Calculated properties

| Compound | Symmetry | Method | Remark | Result |
|---|---|---|---|---|
| half-Heusler ZrPtPb | - | PBEsol | - | hole mass (harmonic mean over directions) 0.344 m_e; shear modulus (Hill average) 57.90 GPa; Young's modulus (Hill average) 152.0 GPa; elastic constant C11 203.4 GPa; elastic constant C12 101.6 GPa |
| trigonal CsRbLiAlH6 | P3m1, No. 156 | TASK | doubtful | hole mass (harmonic mean over directions) 1.432 m_e |
| monoclinic Hf2S3Se | C2/m, No. 12 | rVV10 | - | hole mass (harmonic mean over directions) 0.327 m_e; shear modulus (Hill average) 17.21 GPa; Young's modulus (Hill average) 44.54 GPa; Poisson's ratio (Hill average) 0.294 |
| rhombohedral PbZn4Se2Te3 | R3m, No. 160 | r2SCAN+SOC | - | hole mass (harmonic mean over directions) 0.273 m_e |
| tetragonal CsLiCdS2 | I-4m2, No. 119 | PBEsol | - | hole mass (harmonic mean over directions) 0.688 m_e; shear modulus (Hill average) 16.80 GPa; Young's modulus (Hill average) 41.93 GPa; elastic constant C11 63.42 GPa; elastic constant C12 11.32 GPa |
| Cs3K3BrCl2I3 | Cm | PBEsol | doubtful | hole mass (harmonic mean over directions) 1.463 m_e |
| K3Ta2PO9 | P-3m1 | r2SCAN | doubtful | hole mass (harmonic mean over directions) 1.374 m_e |
| Ag3VS3Se | R3m | vdW-DF3-opt1 | - | hole mass (harmonic mean over directions) 0.666 m_e |
| rhombohedral In3AlP3Sb | R3m, No. 160 | LDA | doubtful: the gap is so narrow that the bands may be inverted | hole mass (harmonic mean over directions) 0.112 m_e |
| rhombohedral Ga2Y3N5 | R3m, No. 160 | LDA | - | hole mass (harmonic mean over directions) 4.187 m_e |
| Sr2AuP | R3m | r2SCAN | doubtful | hole mass (harmonic mean over directions) 1.640 m_e |
| monoclinic InScGaY2N5 | Cm, No. 8 | r2SCAN+D3(BJ) | doubtful | hole mass (harmonic mean over directions) 3.601 m_e |
| rhombohedral HfTeH2 | R3m, No. 160 | r2SCAN | - | hole mass (harmonic mean over directions) 0.270 m_e; shear modulus (Hill average) 64.06 GPa; Young's modulus (Hill average) 157.5 GPa; elastic constant C11 207.4 GPa; elastic constant C12 56.34 GPa |
| rhombohedral In2ZrN2 | R-3m, No. 166 | optB88-vdW | - | hole mass (harmonic mean over directions) 0.179 m_e |
| trigonal TlGa2Al3As6 | P3m1, No. 156 | r2SCAN | - | hole mass (harmonic mean over directions) 0.169 m_e |
| monoclinic Cu2ZnGeS3Te | Cm, No. 8 | SCAN | - | hole mass (harmonic mean over directions) 0.272 m_e |
| monoclinic Ag2In2S3Se | C2, No. 5 | rev-vdW-DF2 | doubtful: the gap is so narrow that the bands may be inverted | hole mass (harmonic mean over directions) 0.143 m_e |
| monoclinic Ca3MgC6 | Pm, No. 6 | PBEsol | - | hole mass (harmonic mean over directions) 1.195 m_e; shear modulus (Hill average) 18.80 GPa; Young's modulus (Hill average) 51.78 GPa; highest zone-centre vibration of the computed cell 1734 cm⁻¹; Poisson's ratio (Hill average) 0.377; longitudinal speed of sound in a polycrystal 6.399 km/s |
| monoclinic BeZn4Se2Te3 | Cm, No. 8 | PBEsol | - | hole mass (harmonic mean over directions) 0.370 m_e |
| orthorhombic PbSi5C6 | Pmm2, No. 25 | r2SCAN+rVV10 | - | hole mass (harmonic mean over directions) 0.688 m_e |
| rhombohedral Pb2Cd3S3Te2 | R3m, No. 160 | TASK | - | hole mass (harmonic mean over directions) 0.388 m_e |
| Zn2TiGeO6 | R3 | PBEsol | - | hole mass (harmonic mean over directions) 2.717 m_e; shear modulus (Hill average) 95.53 GPa; Young's modulus (Hill average) 248.3 GPa; highest zone-centre vibration of the computed cell 744.3 cm⁻¹; energy of mixing from ZnTiO3 and ZnGeO3 in the R3c structure -5.723 meV/atom; Poisson's ratio (Hill average) 0.299 |
| rhombohedral CsRb2Au3P2 | R-3m, No. 166 | LDA | - | hole mass (harmonic mean over directions) 0.363 m_e |
| CsCaScF6 | P-6 | LDA | doubtful | hole mass (harmonic mean over directions) 9.033 m_e |
| trigonal RbHgInBr6 | P312, No. 149 | TASK | doubtful | hole mass (harmonic mean over directions) 4.278 m_e |
| trigonal Zn6S3Se2Te | P3m1, No. 156 | TASK | - | hole mass (harmonic mean over directions) 0.352 m_e |
| monoclinic Ba2SiF8 | C2/m, No. 12 | r2SCAN+D3(BJ) | doubtful | hole mass (harmonic mean over directions) 2.708 m_e |
| triclinic NaAgHgSiSeTe3 | P1, No. 1 | SG4 | doubtful | hole mass (harmonic mean over directions) 0.738 m_e |
| tetragonal Ca2ScAgO4 | P4/mmm, No. 123 | PBEsol | doubtful | hole mass (harmonic mean over directions) 0.925 m_e |
| monoclinic Ga4SeS3Te2 | Cm, No. 8 | r2SCAN | doubtful | hole mass (harmonic mean over directions) 0.631 m_e |
| monoclinic Mg2VO3 | C2/m, No. 12 | HSE12 | doubtful | hole mass (harmonic mean over directions) 2.695 m_e |
| CaCdF2Cl2 | P2/m | rVV10 | doubtful | hole mass (harmonic mean over directions) 4.006 m_e |